DFT results

Crystal	Symmetry	Functional	m*_DOS,e [m_e]	Effective electron mass mn* in the direction of lowest mass [m_e]	Effective electron mass mn* in the direction of largest mass [m_e]	Splitting between the lowest and next conduction bands at the conduction band minimum [eV]	Hole density-of-states effective mass [m_e]	Effective hole mass mh* along the direction of smallest mass [m_e]
orthorhombic RbLiO (rubidium lithium oxide)	Pnma, no. 62	r2SCAN meta-GGA	0.43	0.37	0.48	1.61	29.20	7.87
Rb2MgCdI6	Fm-3m	r²SCAN+rVV10	0.19	0.20	0.20	3.18	4.62	1.12
double perovskite Pb2MgTeO6	Fm-3m, no. 225	r2SCAN meta-GGA	0.50	0.50	0.50	3.87	3.20	1.09
MgCd2TeO6	P21/c	r2SCAN meta-GGA	0.27	0.27	0.28	2.54	2.77	1.90
triclinic MoTe3SeI	P-1, no. 2	r2SCAN meta-GGA	0.93	0.21	1.20	0.90	2.11	0.79
rhombohedral Ba2BiTaO6	-	r2SCAN meta-GGA	1.31	0.53	0.58	0.42	0.72	0.41
orthorhombic TlAlTiO4 (thallium aluminum titanium oxide)	Imm2, no. 44	r2SCAN meta-GGA	0.62	0.52	0.81	0.69	10.40	4.07
monoclinic Zn2SeCl2	C2, no. 5	r²SCAN+rVV10	0.28	0.28	0.32	1.27	4.38	0.63
monoclinic CaWN3 (calcium tungsten nitride)	C2/m, no. 12	r2SCAN meta-GGA	1.77	0.62	8.39	2.02	2.90	0.48
trigonal Ac2O2Te	P-3m1, no. 164	r²SCAN+rVV10	0.41	0.38	0.45	2.75	1.88	0.62
tetragonal CsSn2I4Br	I4/mcm, no. 140	r²SCAN+rVV10	1.08	0.33	45.9	0.31	5.15	1.27
orthorhombic W2SBr2	Cmcm, no. 63	r²SCAN+rVV10	2.30	0.79	16.15	0.16	1.83	0.23
triclinic NbSeS3	P-1, no. 2	r²SCAN+rVV10	1.30	0.30	5.05	0.56	2.06	0.53
monoclinic Pb2GeS4	C2/c, no. 15	r²SCAN+rVV10	1.79	0.55	2.10	0.93	1.73	0.20
trigonal CdSnTeO6	P312, no. 149	r²SCAN+rVV10	0.27	0.26	0.30	4.27	6.00	2.02
orthorhombic NaBaSb (sodium barium antimonide)	Pnma, no. 62	r²SCAN+rVV10	0.47	0.18	0.86	0.46	0.91	0.58